hydroxylated α-Al2O3(1-102), with 4.1 terminal OH and 4.1 bridging OH per nm², surface Al atom (bonded to 5 O, and to Cl of the adsorbate; 1.7 Å below the adsorbate-free surface's top heavy atom; one of 2 alike) beside intact adsorbed HfCl4, coverage 0.82 per nm² by r²SCAN ΔSCF on r²SCAN+rVV10 geometries (remark: its lab check passed, but had no case like this; a bond of the surface opens) -> Al 2p3/2 binding energy shift relative to the substrate peak 0.07 eV, initial-state contribution to the Al 2p3/2 core-level shift relative to the substrate peak 0.04 eV, Al 2p3/2 core-level shift from the substrate line (final-state part only) 0.03 eV